Calculated properties

DFT-r2SCAN run on La5NO2S4 (P-1), Si substituting for N, 1 in 4 finished: total spin moment per cell = 1 μB, maximum local spin moment = 0.391 μB
DFT-r2SCAN run on Mo2IrPt5 (Amm2) finished: electronic density of states near the Fermi level (within about 0.4 eV) = 0.845 states/eV per atom, mixing energy relative to MoIr3 and MoPt3 in the P63/mmc structure = 33.82 meV atom⁻¹
DFT-PBEsol run on ordered CaAl3.5Ga0.5 (C222) finished: enthalpy of formation = -0.20 eV/atom
r²SCAN+SOC run on Y8Ge5Sn (I-4), Sb substituting for Ge (site 1 of 2), 1 in 10 finished: substitutional energy = -0.32 eV
DFT-PBEsol run on CdSnSb2, (110)-oriented film, ca. 14 Å thick, outermost antimony exchanged for phosphorus finished: ionization potential (IP) = 4.67 eV
DFT-PBEsol run on K2MgC2O6 (R-3m), point defect V(C)^0, 44-atom supercell, elemental reference states finished: ΔEf = 10.22 eV
DFT-PBEsol run on BaCaBiBr (R-3m), (10-11) surface plane, 4.5 Å thick layer finished: computed smallest valence-to-conduction band gap at the same k-point = 1.764 eV
DFT-r2SCAN run on Nb5Cu4Si4 (I4/m), Pd substituting for Cu, 1 in 12 finished: electronic density of states near the Fermi level (within about 0.4 eV) = 0.338 states/eV per atom